Q: What does HSE06 ΔSCF on r2SCAN+rVV10 geometries give for a Cl atom (in Cl2Ta; bonded to Ta) of the adsorbed product of the step O-H* + (O)2TaCl3* → (O)3TaCl2* + HCl (earlier: TaCl5 binds at O-H and loses Cl as HCl, then the grafted group loses Cl as HCl to another O-H) on a-SiO2 (4.1 OH/nm²) (at a coverage of 0.69/nm²) (remark: not checked against measurements; one small patch, and a learned potential made the glass; the surface is metastable, as it has a lower form; the product may have lower forms)?
A: The Cl 2p3/2 binding energy shift relative to the average over inequivalent Cl atoms bonded to Ta in gas-phase TaCl5 is -0.17 eV.

Task: estimate the r2SCAN + transition-state theory with r2SCAN vibrations result for Ni2Si (Pnma) (0.2 at.% excess Ni) (remark: this method missed its lab check on diffusion in compounds; a lower path may exist).
Answer: activation energy for net-transport (not tracer) diffusion of Ni along the b axis at 300 °C 1.85 eV, log₁₀(Db / cm² s⁻¹) for net Ni transport at 100 °C (non-tracer) -27.6, log₁₀(Db / cm² s⁻¹) for net Ni transport at 300 °C (non-tracer) -20.0, log₁₀(Db / cm² s⁻¹) for net Ni transport at 400 °C (non-tracer) -17.4, Arrhenius prefactor for net Ni transport diffusivity (not tracer diffusivity) along b 0.0002 cm²/s and ΔV* for Ni diffusion ∥ b (net transport, not tracer) 0.73 atomic volumes

Q: What does r²SCAN give for N substituting for the Si atom at a dangling-bond site (three Si back bonds) near the HfO2/Si(001) interface (0.7 Å from the bottom HfO2/Si(001) interface (interface 2), on the Si side) (remark: one site in one model; not checked against measurements)?
A: The passivation reaction energy (negative if exothermic) exchanging atoms with N2 molecules and Si (Fermi level at mid-gap of Si) is -0.45 eV.

Task: estimate the PBE0-D3(BJ)//ωB97X-D3(BJ) result for the reaction InBrI(g) + e⁻ → InI⁺(g) + Br⁻(g) + e⁻ (remark: not checked against measurements).
Answer: thermochemical reaction threshold ΔE(0 K) 7.08 eV

Task: estimate the rev-vdW-DF2 result for SiBr2I2 adsorbed on Si-terminated C54-TiSi2(111) (remark: this method missed its lab check).
Answer: energy of adsorption (negative = exothermic) -0.68 eV and energy of formation from HBr(g), SiH4(g), HI(g) and H2(g) -3.50 eV

Q: What does RPBE-D3(0) on r2SCAN+rVV10 geometries give for one CO2 molecule on free-standing monolayer h-BN with a triangular nine-atom hole (six B and three N) whose 9 rim atoms each carry one H (remark: r2SCAN+rVV10 missed its lab check on the few such cases measured)?
A: The energy of the physisorbed state relative to the separated adsorbate and surface is -0.280 eV.

Q: What does ωB97M-V//ωB97X-D3(BJ) give for gaseous HfCl3(NC4H8) (name: trichloro(pyrrolidino)hafnium)?
A: The energy change of the cation on relaxation from the neutral geometry is -0.72 eV.

Q: What does DD-PBE0 on r2SCAN+rVV10 geometries give for SrTiO3 in the perovskite structure with 1 Y and 1 F substituting for Ti and O, respectively, per 4 f.u. (lowest-energy configuration found, zero stress, space group P1) (remark: not checked against measurements)?
A: The computed bandgap is 4.1 eV.